optB88-vdW predicts that CO2 (space group Pbcn) has a ΔE relative to Cmce of 5.70 meV/atom.

DFT-HSE06 predicts that CS2 (space group P63/mmc) (remark: doubtful: it includes the strain energy of another functional's geometry) has a ΔE relative to Cmce of 1669 meV/atom.